DFT results

[r2SCAN+rVV10] cubic cobalt monosilicide (100)/tetragonal titanium trialuminide (001) interface: work of separation W_sep = 3.63 J/m², shortest nearest-neighbour distance across the interface = 2.17 angstrom, ΔΦ (CoSi relative to TiAl3) = 0.25 eV